At the DFT (r2SCAN) level, the (10-11) surface of Pb3V2O8 [R-3m] shows an ionization energy of 5.68 eV. According to r2SCAN+rVV10, the (1 0 0) surface of defect chalcopyrite CdIn2Se4 [#82] has an ionization energy of 6.13 eV. According to r2SCAN+rVV10, the (1 2 1) surface of orthorhombic BeAl2O4 [#62] has an ionization energy of 7.21 eV. According to DFT (r2SCAN), the (3 1 1) surface of orthorhombic Nd2PdO4 [#64] (remark: 4f levels left out) has an ionization energy of 4.99 eV. At the DFT (r2SCAN) level, the (0 0 1) surface of tetragonal CuGa2AsS2 [#119] shows an ionization energy of 5.02 eV. At the DFT (r2SCAN) level, the (1 0 0) surface of monoclinic Ca2Zr3O8 [#12] shows an ionization energy of 4.63 eV. At the r2SCAN+rVV10 level, the (010) surface of AgMgGaTe3 [Cm] shows an ionization energy of 5.40 eV. According to DFT (r2SCAN), the (1 3 0) surface of orthorhombic BaLuCuS3 [#63] has an ionization energy of 4.00 eV. At the DFT (r2SCAN) level, the (0 0 1) surface of Ruddlesden-Popper Ba2SnO4 shows an ionization energy of 3.84 eV. According to DFT (r2SCAN), the (10-1) surface of HgCd5O6 [C2/m] has an ionization energy of 4.90 eV. According to r2SCAN+rVV10, the (0 0 1) surface of orthorhombic RbSn3As3 [#62] has an ionization energy of 3.15 eV. According to r2SCAN+U, the (1 0 0) surface of tetragonal Sr2NiWO6 has an ionization energy of 6.02 eV.